Computed values

[r2SCAN] monoclinic BaCu2F8 [C2]: bulk/shear modulus ratio = 1.88, speed of longitudinal sound waves = 3.55 km s⁻¹, transverse acoustic velocity = 1.98 km s⁻¹, v_m = 2.20 km s⁻¹, Debye temperature T_D = 266 K, minimum lattice thermal conductivity = 0.69 W/(m K)